First-principles data

[LAK on r2SCAN geometries] amorphous indium gallium zinc oxide with an atomic ratio of In:Ga:Zn = 3:1:2, O atom (bonded to 3 In and 1 Zn; 3.35 Å from the defect) at an O vacancy (charge 0; the missing O was bonded to 2 In, 1 Ga and 1 Zn; nearest metals In at 1.7 Å, Ga at 1.8 Å, In at 2.7 Å, Zn at 2.7 Å and Ga at 3.6 Å) (remark: such values missed their lab check; a learned potential made the glass): ¹⁷O QCC (C_Q) = -1.99 MHz
[r2SCAN with a full core hole] In-Zn-O in the amorphous phase (In:Zn at. ratio 5:1), O atom (neighbours In at 2.09 Å (which has 5 O), In at 2.11 Å (6 O), In at 2.15 Å (6 O)), defect-free quenched configuration #4, spectral broadening 1 eV, measured ZnO peak used as the energy calibration standard (remark: not checked against measurements; a learned potential made the glass): X-ray absorption cross-section σ at O K-edge peak 1 of 3 = 0.88 Mb, maximum cross-section σ_max of O K-edge absorption peak 2 of 3 = 0.77 Mb, O K-edge XAS peak height (absolute cross section, 3rd of 3 peaks) = 0.83 Mb
[HSE06] C (space group Fd-3m), Li on C's site, charge 0, spin 3/2, about C3v symmetry, nucleus: C with 3 C at 1.48 Å and 1 Li at 1.74 Å, with the most spin: ¹³C Fermi contact term a = 30.0 MHz, ¹³C anisotropic hyperfine parameter b (A∥ = a + 2b) = 22.2 MHz, local spin population from Voronoi analysis = 0.528 electrons, s-orbital spin population in the atom's PAW sphere = 0.025 electrons, p-projected spin magnetization within the atom's PAW sphere = 0.357 electrons
[r2SCAN ΔSCF on r2SCAN+rVV10 geometries] a-Ta2O5 with OH coverage of 4.7 nm⁻², C atom (in CH3Al; bonded to 3 H and Al) of the adsorbed product of the step O-H* + O-AlMe2* → (O)2AlMe* + CH4 (earlier: AlMe3 monomer binds at O-H and loses Me as CH4), coverage 0.79 × 10¹⁴ cm⁻² (remark: not checked against measurements; one small patch, and a learned potential made the glass; the surface is metastable, as it has a lower form; the product may have lower forms): C 1s photoelectron binding-energy shift ΔEb, taking C bonded to 3 H and Al in gaseous (CH3)3Al as zero = -1.26 eV, initial-state C 1s binding-energy shift vs. C bound to 3 H and Al in gas-phase trimethylaluminum = -0.25 eV, final-state (screening) contribution to the C 1s core-level shift relative to C bonded to 3 H and Al in gaseous AlMe3 = -1.01 eV
[r2SCAN+rVV10 on rescaled r2SCAN geometries] tetragonal iridium oxide (space group P42/mnm), iodine trapped by the oxygen vacancy, I coordination: 4 Ir + 6 O (remark: not checked against measurements; the small cell strains the interstitial, raising its energy): binding energy of interstitial iodine to the vacancy excluding ZPE (positive for attraction) = 4.74 eV, I–vacancy binding energy (relative to interstitial I, positive for attraction, with r2SCAN ZPE correction) = 4.73 eV
[r2SCAN] In-Zn-O in the amorphous phase (In:Zn at. ratio 1:3), O atom (bonded to 1 In and 3 Zn; 2.67 Å from the defect) at an O vacancy holding one H (charge -1; as H on metal; the missing O was bonded to 1 In and 3 Zn; nearest metals Zn at 1.9 Å, Zn at 2.0 Å, Zn at 2.1 Å, In at 2.2 Å and Zn at 3.1 Å) (remark: not checked against measurements; a learned potential made the glass; it may ionize in a larger cell; metals trap two of the electrons, and in HSE06 such forms are almost never as stable as charge +1; without the cell's charged background, about 0.2 eV higher per unit of positive charge; with the core hole its sign may differ): initial-state O 1s core-level binding energy shift relative to the O average in the defect-free film = -0.14 eV, initial-state oxygen 1s core-electron binding energy minus that of the same atom without the defect = -0.15 eV
[HISS + transition-state theory with a kT/h prefactor] regular N atom near the interface of nitrided SiO2 on the polar faces of 4H-SiC, 1.2 Å into the amorphous SiO2 from interface 1, the Si face, (0001), of 4H-SiC against nitrided SiO2, total charge +1, reaction: H in a bond of the channel → H on the interface's N (remark: one path at one site in one model; not checked against measurements): log10 of the zero-point-energy-corrected forward reaction frequency in Hz (s⁻¹) at 125 °C = 7.7, log10 of the zero-point-energy-corrected forward reaction frequency in Hz (s⁻¹) at 400 °C = 10.0, log10 of the backward rate constant in s⁻¹, including ZPE correction, at 125 °C = -15.3, log10 of the backward rate constant in s⁻¹, including ZPE correction, at 400 °C = -3.6
[HSE06] gallium phosphide, Mg at the Ga position adjacent to Mg at the Ga position (MgGa–MgGa), charge -1, spin 1/2, about C2v symmetry, nucleus: P with 3 Ga at 2.33 to 2.35 Å and 1 Mg at 2.48 Å, 3.89 Å from the atom with the most spin, mean of 2 alike (remark: probably depends on the cell's size): local spin population from Voronoi analysis = 0.092 electrons, s-orbital spin population in the atom's PAW sphere = 0.003 electrons, p-projected spin magnetization within the atom's PAW sphere = 0.056 electrons
[LAK on r2SCAN geometries] amorphous In-Ga oxide (In:Ga = 1:2), O atom (bonded to 3 Ga; 3.82 Å from the defect) at an O vacancy (charge 0; the missing O was bonded to 3 Ga; nearest metals Ga at 1.5 Å, In at 2.2 Å, Ga at 2.8 Å, Ga at 2.9 Å and Ga at 3.4 Å) (remark: such values missed their lab check; a learned potential made the glass): ¹⁷O QCC (C_Q) = 5.59 MHz
[rev-vdW-DF2] reaction TaBr5* + Al* -> TaBr4* + AlBr* on aluminum-terminated Al3Ta(110) precovered with 17.2 Al/nm², A = 1.4 nm² (remark: this method missed its lab check on clean surfaces' barriers; the saddle has no imaginary mode on a rigid slab; the clean surface was searched harder than the layer): transition-state energy relative to that on the clean surface, both referenced to the gas phase = 0.85 eV
[r2SCAN with semicore states] amorphous indium gallium zinc oxide with an atomic ratio of In:Ga:Zn = 4:1:1, O atom (bonded to 3 In and 1 Ga at 1.93 to 2.24 Å), quenched structure 5, no defects (remark: such values missed their lab check; a learned potential made the glass; the sign means little, as η is near 1): ¹⁷O QCC (C_Q) = 1.79 MHz
[transition-state theory on ωB97M-V//PBE0-D3(BJ)] the gas-phase reaction Rh(iPr-amd)(chd) + NH3 → Rh(NH2)(chd) + HiPr-amd, chd: 1,3-cyclohexadiene, iPr-amd: N,N'-diisopropylacetamidinato (remark: not checked against measurements; the saddle lies below the separated products; the barrier from the reactants' complex may be much higher): log10 of the effective first-order rate constant in s⁻¹ for 100 Pa of coreactant at 300 °C = -0.9, log10 of the effective first-order rate constant in s⁻¹ for 100 Pa of coreactant at 400 °C = 0.6